First-principles data

Formula	Symmetry	Case	Method	Remark	Result
amorphous multicomponent oxide with In, Ga and Zn cations in a mole ratio of 4:2:3	-	O atom (bonded to 3 In and 1 Zn; 3.19 Å from the defect) at interstitial H (charge +1; as a hydroxyl; nearest metals Ga at 2.5 Å, In at 2.5 Å, In at 2.6 Å, Ga at 2.7 Å and In at 2.8 Å)	r²SCAN	such values missed their lab check; a learned potential made the glass	quadrupole coupling C_Q of ¹⁷O 2.82 MHz; field-gradient asymmetry η 0.75
O₂ molecule at an interstitial site in amorphous InGaZnO with an In:Ga:Zn ratio of 1:4:1	-	at a site beside a void where it rests at charge 0 as a triplet O2 molecule, with O bonded to no metal, and O bonded to no metal	HSE	a learned potential made the glass; not checked against measurements, and a related check on crystals missed; one site in one model	effective correlation energy U -0.01 eV
gas-phase dissociative ionization e⁻ + NEt3 → CH3CH2N(CH2CH2)CH2CH3 + H⁺ + 2 e⁻	-	parent molecule: triethylamine	B2GP-PLYP-D3(BJ)//ωB97X-D3(BJ)	this method's mean absolute error is over its lab check's limit	thermochemical threshold energy at 0 K 17.76 eV
amorphous InGaZnO4 (cooled at 3 K/ps)	-	Zn atom (bonded to 4 O; 2.41 Å from the defect) at interstitial H (charge +1; as a hydroxyl; nearest metals Zn at 2.4 Å, In at 2.6 Å, In at 2.7 Å, Zn at 2.9 Å and Zn at 3.0 Å)	LAK on r2SCAN geometries	such values missed their lab check; a learned potential made the glass	quadrupole coupling C_Q of ⁶⁷Zn 14.9 MHz
gas-phase reaction CH3N(CH3)CH2CHNCH3 → HN(CH3)2 + CH2CHNCH2	-	-	optB88-vdW//PBE0-D3(BJ)	the same calculation in ωB97M-V missed its lab check on main-group barriers	activation enthalpy at 298 K (one step) 265.7 kJ/mol
clean MgO(100)	-	O atom (bonded to H and C, and to Mg of the surface; donating an H bond to O) of intact adsorbed acetylacetone (enol), coverage 0.71 per nm²	r2SCAN+rVV10	at best metastable, as a reacted form is lower	bond length O-H 1.03 Å; bond length O-C 1.32 Å; bond length O-Mg (to the surface) 2.34 Å; hydrogen-bond length from H to its acceptor (donated to O) 1.51 Å; height above the adsorbate-free surface's top heavy atom 2.3 Å
amorphous multicomponent oxide with In, Ga and Zn cations in a mole ratio of 1:1:2	-	O atom (bonded to 2 Ga and 1 Zn at 1.84 to 1.97 Å), defect-free, quenched sample 6	r2SCAN with semicore states	such values missed their lab check; a learned potential made the glass	quadrupole coupling C_Q of ¹⁷O 5.68 MHz
clean Ru(0001)	-	TiCl4 adsorbed on a full inhibitor layer of acetic acid (bound by AcOH → C2H3O2* + ½ H2; 7.6 per nm²), 1.57 nm² cell	transition-state theory on r2SCAN+rVV10	not checked against measurements; the adsorbed precursor is ionized, so this holds only at about one per cell; with estimated vibrations	Arrhenius activation energy of molecular desorption (250 °C) 0.60 eV; log10 of the prefactor of molecular desorption in s⁻¹ (250 °C) 16.2; log10 of the rate constant of molecular desorption in s⁻¹ (150 °C) 9.1; log10 of the rate constant of molecular desorption in s⁻¹ (250 °C) 10.4; log10 of the rate constant of molecular desorption in s⁻¹ (350 °C) 11.3
Zr adatom on free-standing DV-graphene	-	-	RPBE on r2SCAN+rVV10 geometries	the same calculation in r2SCAN+rVV10 missed its lab check	binding energy (at its deepest site, against the free atom, positive if bound) 6.88 eV; energy relative to the free atom (at the transition state for passing through) -4.68 eV; energy relative to an adatom on the pristine sheet (at its deepest site) -5.49 eV; energy relative to an adatom on the pristine sheet (at the transition state for passing through) -3.30 eV
SiHCH₃* ⟶ CH₃* + SiH* dissociation on the mixed Ru/Si-terminated (110) facet of RuSi (CsCl type)	-	-	harmonic transition-state theory on r2SCAN+rVV10//rev-vdW-DF2	the same calculation in rev-vdW-DF2 missed its lab check on barriers	log10 of the forward rate constant in s⁻¹ (200 °C) -0.9; log10 of the forward rate constant in s⁻¹ (300 °C) 1.4; log10 of the forward rate constant in s⁻¹ (400 °C) 3.1; log10 of the backward rate constant in s⁻¹ (300 °C, per site at unit coverages) 9.5
Cl₂ adsorbed on 4H-SiC(0001) with monolayer H termination of the top Si atoms	-	coverage 1.02 per nm², intact	r2SCAN+rVV10	-	net Bader charge on the adsorbate -0.06 e; vacuum level shift on adsorption 0.23 eV
wet-chemical oxidation of the silicon–germanium bond in SiH(GeH₃)F–GeH₃ (SiGe cluster model) by aqueous peracetic acid	-	3 further explicit waters, etchant at 1 mol/L, multistep oxidation	ωB97M-V/SMD//B3LYP-D4	this method missed its lab check	Gibbs energy of the reactant complex relative to the separated reactants (25 °C) 23.2 kJ/mol; Gibbs energy of the intermediate relative to the separated reactants (adduct, 25 °C) 39.7 kJ/mol; Gibbs energy of the second transition state relative to the separated reactants (Ge-O forms, Si-Ge breaks, O-O breaks and 2 H transfers, 25 °C) 77.0 kJ/mol; Gibbs energy of the product complex relative to the separated reactants (25 °C) -441.5 kJ/mol
Br + Tc system (two neutral atoms in free space)	-	lowest electronic state found, head-on collision, by centre-of-mass energy	scalar-relativistic ωB97M-V	not checked against measurements	distance of closest approach (at 1 eV) 1.837 Å; distance of closest approach (at 3 eV) 1.763 Å; distance of closest approach (at 10 eV) 1.609 Å; distance of closest approach (at 30 eV) 1.397 Å; distance of closest approach (at 100 eV) 1.132 Å; distance of closest approach (at 300 eV) 0.888 Å
reaction Ti(N(CH3)2)Cl2* → Ti(N(CH3)2)Cl* + Cl* on N/Ti-terminated TiN(100)	-	-	RPBE//rev-vdW-DF2	-	activation barrier from the adsorbed reactant 0.95 eV
AlSc	Pm3̄m, no. 221	interstitial H atom (Hᵢ), most stable site, H next to 2 Al and 4 Sc	r²SCAN	-	vibrational energy ħω of H in the fixed host (lowest of three modes) 84 meV; vibrational energy ħω of H in the fixed host (middle of three modes) 84 meV; vibrational energy ħω of H in the fixed host (highest of three modes) 116 meV
Cu3Al	Pmmn	Al vacancy, with the a axis shorter than b	PBEsol + transition-state theory with r2SCAN vibrations	the same calculation in r2SCAN missed its lab check on diffusion in compounds; its lowest form is Cu vacancy plus Cu on Al's site	log10 of the defect's own diffusion coefficient in cm²/s at 300 °C (along a) -12.8
gas-phase protolysis RuCp2 + HCOOH → Ru(HCOO)Cp + CpH	-	-	transition-state theory with Eckart tunneling on PBE0-D3(BJ)//ωB97X-D3(BJ)	the same calculation in ωB97M-V missed its lab check on rates	log10 of the rate constant in cm³ molecule⁻¹ s⁻¹ (100 °C, high-pressure limit) -39.6; log10 of the rate constant in cm³ molecule⁻¹ s⁻¹ (200 °C, high-pressure limit) -34.1; log10 of the rate constant in cm³ molecule⁻¹ s⁻¹ (300 °C, high-pressure limit) -30.5; log10 of the rate constant in cm³ molecule⁻¹ s⁻¹ (400 °C, high-pressure limit) -27.9
gaseous trimethyl(pyrrolidino)silane (SiMe3(NC4H8))	-	C atom (bonded to 2 H and 2 C; one of 2 alike), isolated molecule	r2SCAN ΔSCF on r2SCAN+rVV10 geometries	-	core-level C 1s binding energy (from the vacuum level, calibrated to one measured line) 290.39 eV; core-level C 1s binding-energy shift (relative to C bonded to 4 H in gaseous CH4) -0.45 eV; initial-state part of the C 1s shift (relative to C bonded to 4 H in gaseous CH4) 0.45 eV; final-state (screening) part of the C 1s shift (relative to C bonded to 4 H in gaseous CH4) -0.90 eV
the reaction C2H5* → C2H4* + H* on Al-terminated θ-CuAl2(001) precovered with 10.9 N per nm²	-	1.46 nm² cell	harmonic transition-state theory on optB88-vdW//rev-vdW-DF2	the same calculation in rev-vdW-DF2 missed its lab check on clean surfaces' barriers; the surface itself rearranges; may include a further rebuilding of the surface	log10 of the forward rate constant in s⁻¹ (200 °C) -1.5; log10 of the forward rate constant in s⁻¹ (300 °C) 1.0; log10 of the forward rate constant in s⁻¹ (400 °C) 2.7; log10 of the backward rate constant in s⁻¹ (300 °C, per site at unit coverages) 9.0
CHNH* → CH* + NH* over the Si-terminated (011) facet of PtSi (b < a < c)	-	-	harmonic transition-state theory on optB88-vdW//rev-vdW-DF2	the same calculation in rev-vdW-DF2 missed its lab check on barriers; the surface itself rearranges	log10 of the backward rate constant in s⁻¹ (300 °C, per site at unit coverages) 1.8
centrosymmetric orthorhombic (Pbcn) HfO₂ with Ce dopants on 6.25% of the metal sites	-	clamped to the polar phase's (001) plane at -1% biaxial strain, in its own lowest orientation, one quasi-random Hf30Ce2O64 cell	r2SCAN+rVV10	not checked against measurements	energy relative to the polar Pca21 film 58.0 meV per formula unit
amorphous Si₃N₄ surface with 4.3 NH₂ nm⁻² and 4.3 NH nm⁻²	-	reaction N-H* + Ru(EtCp)(dmpd) → N-Ru(dmpd)* + EtCpH (Ru(EtCp)(dmpd) = (2,4-dimethylpentadienyl)(ethylcyclopentadienyl)ruthenium) at a full inhibitor layer of acetylacetone (enol) (bound by Hacac + NH2* → C5H7O2* + NH3; 3.4 per nm²), 1.16 nm² cell, gas at 10 Pa	transition-state theory on rev-vdW-DF2//r2SCAN+rVV10	not checked against measurements; from a constrained structure, not a true saddle; its edge-sharing tetrahedra may be unusually reactive; one patch of a glass that a learned potential made; the final products' energy is unknown; the slab has a lower form; with estimated vibrations	log10 of the net rate per site in s⁻¹, ignoring competing reactions (150 °C) -106.6; log10 of the net rate per site in s⁻¹, ignoring competing reactions (250 °C) -86.7; log10 of the net rate per site in s⁻¹, ignoring competing reactions (350 °C) -73.2
aqueous-phase scission of the tantalum–oxygen bond in TaO(OH)₂-OTaO(OH)₂ (a molecular model for Ta₂O₅) by HCl	-	3 further explicit waters, etchant at 1 mol/L, its parts already together, a path on which the metal first binds the new group	r2SCAN-D4/SMD//B3LYP-D4	this method missed its lab check; includes the metal's uptake of water; the metal may hold too few waters; forms with a further bridge, which can be much lower, were left out	Gibbs energy of the reactant complex relative to the separated reactants (25 °C) -84.6 kJ/mol; Gibbs energy of the first transition state relative to the separated reactants (Ta-Cl forms, 25 °C) -47.1 kJ/mol; Gibbs energy of the intermediate relative to the separated reactants (with the bond whole and a new group other than water on the metal, 25 °C) -77.5 kJ/mol; Gibbs energy of the product complex relative to the separated reactants (25 °C) -61.1 kJ/mol
amorphous multicomponent oxide with In, Ga and Zn cations in a mole ratio of 1:3:6	-	O atom (bonded to 1 In, 1 Ga and 2 Zn; 3.65 Å from the defect) at an O vacancy (charge 0; the missing O was bonded to 2 Ga and 1 Zn; nearest metals Ga at 1.3 Å, Ga at 1.3 Å, Zn at 3.0 Å, Zn at 3.0 Å and Zn at 3.5 Å)	r²SCAN	such values missed their lab check; a learned potential made the glass; includes a lasting rearrangement of the glass; the sign means little, as η is near 1	quadrupole coupling C_Q of ¹⁷O 2.20 MHz; field-gradient asymmetry η 0.99
L12 Ni3Ge	Pm-3m	r2SCAN structure	GGA-PBEsol	-	product ρλ of resistivity and mean free path (constant mean free path) 28.0 ×10⁻¹⁶ Ω m²
clean RuAl(110)	-	surface Ru atom (bonded to 6 Al and 4 Ru, and to Cl of the adsorbate; level with the adsorbate-free surface's top heavy atom; one of 4 alike) beside intact adsorbed TiCl4, coverage 1.00 per nm²	r2SCAN ΔSCF on r2SCAN+rVV10 geometries	its lab check passed, but had no case like this; partly dissociated, with a bond stretched by over 18%; its calibration, in a metal, may not carry over; at best metastable, as a reacted form is lower	core-level Ru 3d5/2 binding energy (from the Fermi level, calibrated to one measured line) 278.60 eV
the aqueous cleavage of the Si-C bond of Si(CH2SiH3)(OH)2-CH2SiH3 (a cluster model of SiC or SiCO) by water	-	3 further explicit waters, in pure water, direct path with no adduct	DLPNO-CCSD(T)/CBS//B3LYP-D4 plus ωB97M-V/SMD solvation	this method missed its lab check; the change with temperature is unreliable	log10 of the Eyring rate per bond in s⁻¹ (80 °C, in pure water) -18.1; log10 of the Eyring rate per bond in s⁻¹ (160 °C, in pure water) -14.1
metallic silver	Fm3̄m, no. 225	isolated [111] nanowire with a diameter of 1.31 nm, made, 55 atoms per repeat	RPBE on rescaled r2SCAN geometries	this method missed its lab check on elements' work functions	work function 4.00 eV
F-loss channel forming GaH⁻ in DEA to gaseous GaHF	-	-	PBE0-D3(BJ)//ωB97X-D3(BJ)	not checked against measurements	thermochemical threshold energy at 0 K 3.80 eV
gaseous MnOCl2	-	name: dichlorooxomanganese	ωB97M-V//ωB97X-D3(BJ)	spin-contaminated	Mn 3d share of the extra electron's orbital in the relaxed anion 37 %; O 2p share of the extra electron's orbital in the relaxed anion 35 %; Cl 3p share of the extra electron's orbital in the relaxed anion 23 %; root-mean-square radius of the extra electron's orbital in the relaxed anion 1.8 Å
amorphous SiO2 with 4.1 F per nm²	-	etch step (*O)2SiF2 + COF2(g) → (*O)SiF3 + *OCOF (COF2 breaking the Si-O back bond), at the Si that starts bonded to F at 1.56, F at 1.58, O at 1.60 and O at 1.61 Å, whose 1.61 Å bond breaks, 1.45 nm² cell	r2SCAN+rVV10	one patch of a glass that a learned potential made; one site of one small amorphous model; the surface is metastable, as it has a lower form	change in the cell's outward dipole (at the transition state, from the surface before the step) 0.15 e Å; change in the cell's outward dipole (with the products adsorbed, from the surface before the step) 0.03 e Å
alpha-aluminum(III) oxide	R3̄c, no. 167	La–H complex (La(Al)–Hᵢ), charge +1, C1 symmetry, local vibrational mode: the highest of 2, mainly a stretch of O-H	RPBE at r2SCAN's lattice	rough, as the stretch pulls hard on its neighbours	harmonic wavenumber 3248 cm-1